Calculated properties

CH3CH(CH2)OH adsorbed on Ru(0001) | RPBE//rev-vdW-DF2 (remark: the same calculation in rev-vdW-DF2 missed its lab check) | E<sub>f</sub> [CH<sub>4</sub>(g)/H<sub>2</sub>O(g)/H<sub>2</sub>(g) reference] 3.16 eV